Calculated properties

Task: estimate the r2SCAN result for the tetragonal Hf₂TiSi₂(201) surface (P4/mbm).
Answer: work function 4.25 eV